First-principles data

| crystal | space group | method | remark | energy of mixing from Cd4ZnSTe4 and Cd4ZnSSe4 in the Imm2 structure [meV/atom] |
|---|---|---|---|---|
| Cd4ZnSTe2Se2 | C2 | hybrid DFT (HSE06) | doubtful: it includes the strain energy of another functional's geometry | 8.411 |